In5GaP6 (C2), (100) surface, thickness t = 6.2 Å
functional: MS0
electron affinity: 4.4 eV

Ca2HgBr6 (C2/m), ultrathin sheet, 4L
functional: HSE12s+SOC
electron affinity: 4.7 eV